Computed values

a-SiO2 surface, OH coverage 4.1 nm⁻², reaction O-H* + (O)2Hf(C5H5)(NMe2)* → (O)3Hf(C5H5)* + HNMe2 (later ligand exchange; following O-H* + HfCp(NMe2)3 → O-Hf(C5H5)(NMe2)2* + HNMe2 and then O-H* + O-Hf(C5H5)(NMe2)2* → (O)2Hf(C5H5)(NMe2)* + HNMe2; the grafted Hf is bonded to two O of the surface), A = 1.45 nm² per surface cell; transition-state theory on HSE06-D3(BJ)//r2SCAN+rVV10 (remark: r2SCAN+rVV10 missed its lab check on barriers; a lower path may exist; may be largely strain; one patch of a glass that a learned potential made); log10 of k in 1/s for the activated step at a temperature of 100 °C -24.5; log10 of k in 1/s for the activated step at a temperature of 200 °C -16.9; log10 of k in 1/s for the activated step at a temperature of 300 °C -12.0; log10 of k in 1/s for the activated step at a temperature of 400 °C -8.5
stepped H-covered Si(001)-(2×1) with SB steps of the nonrebonded type, reaction SiCl4(g) + H* → SiCl3* + HCl(g) (exchange with a surface group; the two bonds swap partners) at a surface Si atom at a step's edge, A = 4.73 nm² per surface cell; transition-state theory on ωB97M-V//r2SCAN+rVV10 with a CCSD(T) cluster correction (remark: not checked against measurements); log k (base 10, s⁻¹) referenced to the adsorbed state, T = 800 °C -0.4; log k (base 10, s⁻¹) referenced to the adsorbed state, T = 1000 °C 1.7